Computed values

HfSiO4 (I41/amd), Br migration by the interstitial mechanism, path: the lowest for long-range travel along one line, charge +1
functional: HSE06
remark: a rival form or path lies close; not checked against measurements
migration volume (positive if pressure raises the barrier): 3.6 Å3
strain derivative of the migration barrier for biaxial strain in the (001) plane (tensile positive): -134 meV/%
min. dE_m/dε over orientations (uniaxial stress ∥ [100], tensile ε > 0): -202 meV/%
maximum strain derivative of the migration barrier over orientations, uniaxial stress along [100] (tensile strain positive): 75 meV/%